Computed values

formula  space group  functional  shear modulus [GPa]  Young's modulus [GPa]  Poisson ratio  density [g/cm³]  hydrostatic bulk modulus [GPa]  universal anisotropy index
Y3Ag2Al9  Immm  r²SCAN  56.9  140  0.23  4.46  86.5  0.13
Ca2Au4Ga3Al  P-4m2  r²SCAN  25.6  70.0  0.37  9.08  85.7  0.25
Sc3CAs  Cmcm  r²SCAN  73.9  181  0.22  4.25  106  0.38
Li2W2O7  P-1  r²SCAN  29.8  77.3  0.30  6.03  61.8  1.5